Calculated properties

Crystal	Symmetry	Case	Method	Remark	Result
the transition state of the gas-phase ligand exchange Al(CH3)2Cl + SiH(CH3)3 → AlH(CH3)Cl + Si(CH3)4	-	singlet path	ωB97X-D3(BJ)	-	forming Si–C bond length 2.43 Å; Si–C Mayer bond order (forming bond) 0.39
heavily phosphorus-doped ZnSe (F-43m, 1.4×10²¹ dopant atoms/cm³ on 6.25% of the selenium sites)	-	non-SOC calculation, ordered array of neutral impurities, host at its undoped r2SCAN lattice constants	TASK on r2SCAN geometries	not checked against measurements	depth of the Fermi level below the VBM 0.179 eV; ε$_{c}$ − ε$_{F}$ 2.933 eV
gas-phase insertion pathway from CuI + SiF$_{2}$ to Cu(SiF$_{2}$I)	-	-	PBE0-D3(BJ)//ωB97X-D3(BJ)	the same calculation in ωB97M-V missed its lab check on activation energies; part of the path wasn't followed, so the barrier may be higher	enthalpy of the singlet transition state relative to the separated reactants at 298 K -102.5 kJ/mol
alpha-quartz SiO$_{2}$	-	complex of As on the Si site and Mg on the Si site, lowest-energy configuration for each charge state	HSE06	the supercell may bias an open shell's anisotropy; not checked against measurements	change in defect formation energy at -1.5% volumetric strain under hydrostatic deformation, charge state 0 66 meV; change in defect formation energy at +1.5% volumetric strain under hydrostatic deformation, charge state 0 -63 meV; change in defect formation energy at -2% biaxial strain in the (001) plane for charge state 0 216 meV; change in defect formation energy at +2% biaxial strain in the (001) plane for charge state 0 -228 meV; formation enthalpy change of the defect in charge state 0 with uniaxial loading along [100] to -1% strain, preferred orientation -11 meV; formation enthalpy change of the defect in charge state 0 with uniaxial loading along [100] to +1% strain, preferred orientation -103 meV
Ga-Zn-O in the amorphous phase (Ga:Zn at. ratio 1:1)	-	O atom (bonded to 1 Ga and 2 Zn; 2.72 Å from the defect) at interstitial H (charge +1; as a hydroxyl; nearest metals Zn at 2.5 Å, Ga at 2.5 Å, Zn at 2.5 Å, Zn at 2.6 Å and Ga at 2.8 Å)	HSE06 on r2SCAN geometries	such values missed their lab check; a learned potential made the glass; includes a lasting rearrangement of the glass	¹⁷O C_Q 5.57 MHz
beta-Ga$_{2}$O$_{3}$	-	complex of Ti on the Ga site and Zn on the Ga site, charge +1, spin 1/2, on the Ga site with 4 O at a mean 1.84 Å and the Ga site with 6 O at a mean 2.00 Å, about C1 symmetry, nucleus: Ga with 6 O at 1.93 to 2.07 Å, 2.04 Å from the atom with the most spin	DD-PBE0 on HSE06 geometries	the sign means little, as η is near 1	⁶⁹Ga quadrupole coupling constant 11.2 MHz
anatase TiO2 with 2 In for Ti and 1 W for Ti in 16 formula units	-	lowest arrangement found, stress-free, space group C2, the ideal anatase cell's axes a ≤ b	PBEsol	not checked against measurements; the cell is polar, so this may be a frozen ferroelectric's response; includes local shifts around the defects	polarization estimated from nominal ionic charges 2.1 μC/cm²
Co_2/AlN(10$\bar{1}$0) (clean surface)	-	lowest-energy structure found, unreacted with the surface	PBEsol	the same calculation in r2SCAN+rVV10 missed its lab check	energy released per atom when isolated adatoms aggregate into the cluster (positive if exothermic) 0.32 eV; dissociation energy for loss of one atom as an isolated adatom 0.65 eV; E$_{form}$ per atom (vs. bulk metal) 2.18 eV; average binding energy per atom of the supported cluster, free-atom reference (positive = bound) 3.64 eV
individual Co atom on an uncovered TaC(100) substrate	-	-	transition-state theory on r2SCAN+rVV10	this method missed its lab check on barriers; functionals disagree on its spin	rate constant k$_{hop}$(25 °C) per path, easiest direction 6.2e+08 s⁻¹; rate constant k$_{hop}$(100 °C) per path, easiest direction 2.7e+09 s⁻¹; rate constant k$_{hop}$(250 °C) per path, easiest direction 1.4e+10 s⁻¹; rate constant k$_{hop}$(400 °C) per path, easiest direction 3.6e+10 s⁻¹
amorphous oxide with a metal composition of In:Ga:Zn = 2:3:1	-	Ga atom (neighbours O at 1.85, 1.87, 2.11 and 2.16 Å; H at 1.60 Å; nearest metal Ga at 3.30 Å; 1.6 Å from the defect) at an O vacancy holding one H (charge +1; as H on metal; the missing O was bonded to 2 In and 2 Ga; nearest metals Ga at 1.9 Å, Ga at 2.4 Å, In at 2.4 Å, In at 2.8 Å and In at 3.4 Å)	LAK on r2SCAN geometries	such values missed their lab check; a learned potential made the glass	⁷¹Ga quadrupolar coupling constant C_Q -26.4 MHz; asymmetry parameter η of the electric field gradient tensor 0.83
reaction of the SiO$_{2}$ model cluster Si(OSiH$_{3}$)(OH)$_{2}$-OH with two molecules of HF in water that breaks the Si–O bond	-	microsolvated by 3 additional H2O, c(preassociated etchant) = 1 mol/L, associative path	LC-ωPBE-D3(BJ)/SMD//B3LYP-D4	this method missed its lab check	activation free energy at 25 °C (largest rise from the reactants or any earlier minimum) 62.3 kJ/mol; log10 of the Eyring rate constant per bond (s⁻¹) at 25 °C and 1 M preassociated etchant 1.9
tetragonal (P42/nmc) Hf$_{0.5}$Zr$_{0.5}$O$_{2}$ doped with Ca on 3.12% of the cation sites, with compensating vacancies on 1.56% and uncompensated vacancies on 1.56% of the O sites	-	zero stress, one Zr$_{16}$Hf$_{15}$CaO$_{62}$ special quasirandom structure (SQS)	r2SCAN+rVV10	not checked against measurements	Hill bulk modulus, B$_{H}$ 187 GPa; Hill average of the shear modulus, μ$_{H}$ 65 GPa
amorphous indium gallium zinc oxide (In:Ga:Zn = 10:1:1 in atomic ratio) with interstitial hydrogen	-	model 4 (177 atoms/cell)	r2SCAN + transition-state theory	a learned potential made the glass; not checked against measurements	kinetic isotope effect for diffusion, D$_{H}$/D$_{D}$, at 100 °C 1.9; kinetic isotope effect for diffusion, D$_{H}$/D$_{D}$, at 200 °C 1.7; kinetic isotope effect for diffusion, D$_{H}$/D$_{D}$, at 300 °C 1.6
a free-standing (011) film of 8 cation layers cut from monoclinic (P21/c) Hf0.5Zr0.5O2	-	Hf and Zr in alternate planes, with 3 NH3 taken up on each face per 38 Å² cell	PBEsol on r2SCAN+rVV10 geometries	not checked against measurements; sensitive to the arrangement of H	absolute vacuum-level difference between the two surfaces 0.09 eV
Nb_Al defect in the topmost plane of the Al-terminated (100) surface of NiAl	-	-	BEEF-vdW on rescaled rev-vdW-DF2 geometries	the same calculation in rev-vdW-DF2 missed its lab check on pure metals; the clean slab may be magnetic	substitution energy E$_{sub}$ (Nb on the Al site, elemental solid reference states) 1.20 eV
In-Ga-O in the amorphous phase (In:Ga at. ratio 1:2)	-	O atom (neighbours Ga at 1.84 Å (which has 4 O), Ga at 1.91 Å (4 O), Ga at 1.94 Å (3 O); 2.43 Å from the defect) at an O vacancy (charge 0; the missing O was bonded to 2 In and 1 Ga; nearest metals Ga at 1.4 Å, In at 2.1 Å, In at 2.5 Å, Ga at 2.9 Å and Ga at 3.3 Å)	LAK ΔSCF on r2SCAN geometries	not checked against measurements; a learned potential made the glass	O 1s core-level shift (CLS) from the mean O binding energy in the pristine film 0.32 eV
amorphous In-Ga-Zn oxide (In:Ga:Zn = 2:1:1)	-	O atom (neighbours Ga at 1.92 Å (which has 3 O), In at 2.15 Å (5 O), In at 2.23 Å (6 O), In at 2.39 Å (6 O); 3.2 Å from the defect) at an O vacancy (charge 0; the missing O was bonded to 1 In, 1 Ga and 1 Zn; nearest metals Ga at 1.5 Å, In at 1.9 Å, Zn at 2.5 Å, Ga at 3.4 Å and Zn at 3.5 Å)	r2SCAN with a full core hole	such values missed their lab check; a learned potential made the glass	O K-edge XANES onset shift (same atom, with defect minus without) -0.16 eV; shift in the center of gravity of the O K-edge absorption relative to the same atom without the defect 0.04 eV
ScPtGa	Pnma, No. 62	single-crystalline, (111) top surface, I ∥ [1$\bar{1}$0], specularity parameter p = 0 at all surfaces	r2SCAN + a Boltzmann size-effect model	not checked against measurements; its bulk resistivity comes from a calculation that missed its lab check	electrical resistivity at T = 295 K for a square cross-section interconnect line with 5 nm width 44.1 uOhm cm; electrical resistivity at T = 295 K for a square cross-section interconnect line with 10 nm width 33.6 uOhm cm; electrical resistivity at T = 295 K for a square cross-section interconnect line with 20 nm width 28.4 uOhm cm
InGaZnO4	P2/m	W on In's site next to interstitial F, Ga and Zn ordered in rows, charge +1, spin 1/2, on the In site with 6 O at a mean 2.19 Å, about Cs symmetry, nucleus: O with 1 W at 2.02 Å, 1 Zn at 2.08 Å and 2 In at 2.23 to 2.24 Å, 2.02 Å from the atom with the most spin, mean of 2 alike	r2SCAN on HSE06 geometries	sensitive to the k-mesh	¹⁷O quadrupole coupling constant 1.49 MHz; Voronoi spin population of the atom 0.050 electrons
Sn on Ga's site with added H near the interface of amorphous HfO2 on amorphous InGaZnO4	-	1.2 Å into the amorphous InGaZnO4 from interface 1	HSE06	one site in one model; one charge is only metastable; includes a wider rearrangement of the stack; an unsure charge correction; this method missed its lab check	(+2/+1) charge transition level above the VBM of amorphous InGaZnO$_{4}$ 4.37 eV
H/Ge(001)-(2×1), H-covered everywhere but the reaction site	-	reaction Br* + H* → HBr(g) (recombinative desorption) at neighbouring atoms of two dimers in one row (Ge-Br and Sn-H), surface cell area 2.56 nm²	transition-state theory on HSE06-D3(BJ)//r2SCAN+rVV10 with a ωB97M-V cluster correction	r2SCAN+rVV10 missed its lab check on barriers; the products lie above the transition state; the saddle may be that of another motion	decadic logarithm of the kinetic constant for passing over the barrier, k in s⁻¹, at 300 °C -2.1; decadic logarithm of the kinetic constant for passing over the barrier, k in s⁻¹, at 400 °C 0.3; decadic logarithm of the kinetic constant for passing over the barrier, k in s⁻¹, at 500 °C 2.1
amorphous oxide with a metal composition of In:Ga:Zn = 4:1:1	-	H atom (neighbours Zn at 1.64 Å (which has 4 O), In at 1.86 Å (4 O); nearest O at 2.44 and 2.53 Å) at interstitial H (charge -1; as H on metal; nearest metals Zn at 1.6 Å, In at 1.9 Å, Ga at 2.8 Å, In at 2.9 Å and Ga at 3.0 Å)	LAK on r2SCAN geometries	such values missed their lab check, which had only other elements; a learned potential made the glass; usually not the lowest form at this charge; includes a lasting rearrangement of the glass	NQCC C_Q for ²H 0.053 MHz; asymmetry parameter η of the electric field gradient tensor 0.76
In-Zn-O in the amorphous phase (In:Zn at. ratio 5:1)	-	O atom (neighbours In at 2.08 Å (which has 5 O), In at 2.12 Å (5 O), In at 2.15 Å (6 O); 3.88 Å from the defect) at an O vacancy (charge 0; the missing O was bonded to 3 In; nearest metals In at 1.6 Å, In at 1.7 Å, In at 2.0 Å and In at 3.8 Å)	HSE06 ΔSCF on r2SCAN geometries	not checked against measurements; a learned potential made the glass	O 1s core-level shift (CLS) from the mean O binding energy in the pristine film -0.75 eV
protonolysis reaction Co(CH$_{2}$CHCH$_{2}$)(CO)$_{3}$(g) + HI(g) → CoI(CO)$_{3}$(g) + CH$_{3}$CHCH$_{2}$(g)	-	-	r2SCAN-D4 on a saddle from the learned potential OrbMol-v2	not checked against measurements; DFT didn't confirm this saddle	transition-state electronic energy relative to the separated reactants, triplet path 140.6 kJ/mol
Si$_{2}$H$_{6}$ on the Si-terminated (112) surface of tetragonal MoSi$_{2}$ bearing 2.4 (CH$_{3}$)$_{3}$CN species per nm²	-	1.65 nm² surface supercell	optB88-vdW//rev-vdW-DF2	the same calculation in rev-vdW-DF2 missed its lab check on clean surfaces; the clean surface's cell may differ in width	adsorption energy difference from the bare surface (positive if weaker) 0.00 eV
rutile SnO2	P42/mnm	S on O's site, net spin 1 μB at charge +5 and 0 μB at charge +4	DD-r2SCAN	one charge is never the lowest (negative U); the same atoms are lower as another defect; it has rearranged away from the named sites; an unsure charge correction	(5+/4+) charge transition level above the VBM 1.15 eV; (5+/4+) charge transition level below the CBM 2.84 eV
H_i in a-In-Ge-O (In:Ge = 5:1)	-	E$_{F}$ − E$_{CBM}$ = 0, Δμ = 0 with respect to ½H$_{2}$	HSE06 (relaxed in HSE06)	a learned potential made the glass; not checked against measurements	standard deviation of the formation energy over sites, charge state +1 0.28 eV; formation energy standard deviation across sites (charge -1, -1 state restricted to the hydride) 0.25 eV
splitting of Al(CH$_{3}$)F* into AlF* and CH$_{3}$* on the Ni$_{2}$Al$_{3}$(10$\bar{1}$1) surface with aluminum as the outermost layer	-	-	rev-vdW-DF2	the barrier may be too low, as DFT didn't follow the whole path	r(Al···C) of the scissile bond in the transition structure 2.53 Å; abs(ν$_{imag}$) at the TS, rigid slab 62 cm-1; net QTAIM charge on the adsorbate in the transition state -0.76 e; E$_{ZPE}$(TS) − E$_{ZPE}$(IS) -0.02 eV
amorphous oxide with a metal composition of In:Ga:Zn = 2:1:3	-	O atom (bonded to 2 In and 1 Zn; 3.79 Å from the defect) at two interstitial H from a split H2 (charge 0; as one H on metal and a hydroxyl; the metals nearest to either H are Zn at 1.7 Å, Zn at 1.8 Å, Zn at 2.2 Å, In at 2.6 Å and In at 2.8 Å)	r²SCAN	such values missed their lab check; a learned potential made the glass; the sign means little, as η is near 1	¹⁷O C_Q 4.67 MHz; asymmetry parameter η of the electric field gradient tensor 0.94
monoclinic ZrO$_{2}$	P2$_{1}$/c, No. 14	complex of Cl on the O site and Y on the Zr site, charge -1, spin 1/2, on the O site with 3 Zr at a mean 2.09 Å, about C1 symmetry, nucleus: Zr with 7 O at 2.06 to 2.29 Å, 5.56 Å from the atom with the most spin	PBEsol on HSE06 geometries	not checked against measurements	⁹¹Zr nuclear quadrupole coupling constant (NQCC) -25.2 MHz
V(110)/w-Al$_{0.75}$Sc$_{0.25}$N(0001)/V(110) capacitor in short circuit	-	8 cation planes thick, ordered alloy with zigzag chains of the rarer cation, bcc V strained to fit the film, single domain, planes counted from the interface that the polarization points away from	r2SCAN+rVV10	not checked against measurements; the electrode is strained by up to 5.3%; an interface reacted	local density of states at the Fermi energy in cation plane 7 0.015 per eV per cation; local density of states at the Fermi energy in cation plane 8 0.061 per eV per cation
Si DB backed by three Si atoms near the Si(001)/Al$_{2}$O$_{3}$ interface	-	0.5 Å into the Si from interface 2, the lower (001) face of Si against Al2O3, total charge 0, reaction: Si-H → H in one of that atom's back bonds	HSE06 + transition-state theory with a kT/h prefactor	one path at one site in one model; this method missed its lab check	order of magnitude, log10(k/s⁻¹), of the forward rate with zero-point vibrational energy correction at 125 °C -7.9; order of magnitude, log10(k/s⁻¹), of the forward rate with zero-point vibrational energy correction at 400 °C 0.8; log10 of the ZPE-corrected reverse rate constant in s⁻¹ at 125 °C 9.7; log10 of the ZPE-corrected reverse rate constant in s⁻¹ at 400 °C 11.2